the aqueous cleavage of the Ge-Si bond of Ge(SiH3)(OH)2-SiH3 (a cluster model of SiGe) by HF2⁻, 1 further explicit water, etchant at 1 mol/L, associative path by ωB97M-V/C-PCM//B3LYP-D4 (remark: this method missed its lab check; the change with temperature is unreliable; rough, as its top isn't a saddle; with so few waters the separated reactants lie too high, so the etchant seems too reactive; ωB97M-V's barriers for Ge and SiGe are far above those from measured etch rates) => log10(k_Eyring/s⁻¹) per bond at 80 °C with 1 mol/L etchant -7.0